The (010) surface of GaAl3N2P2 in Cm (3.5 Å film) was studied in GGA-PBEsol, where its ionization potential equals 5.66 eV.
Within BEEF-vdW, the (010) surface of ScSbTe3 in Pnma (6.3 Å film) is found to have an ionization potential of 5.31 eV.
Within TASK, the (001) TiHfSi₂O₈ surface in Immm (9.6 Å film) is found to have an ionization potential of 7.12 eV.
The (010) surface of In2Ga2As3Sb in Cm (4.2 Å film) was studied in HSEsol, where its ionization potential equals 5.59 eV.
the (110) BeCN₂ surface in I4̄2d (8.1 Å film) was studied in LDA, where its ionization potential equals 6.62 eV.
Within PBEsol+D3(BJ), the (110) Ga₂PSb surface in I4̄2d (4.1 Å film) is found to have an ionization potential of 5.11 eV.
the (100) SnAgBaNaSe₄ surface in I4̄ (3.7 Å film) was studied in PBEsol+D3(BJ)+SOC, where its ionization potential equals 5.93 eV.
the (010) PbGe₂F₆ surface in C2/m (10.4 Å film) was studied in GGA-PBEsol, where its ionization potential equals 6.05 eV.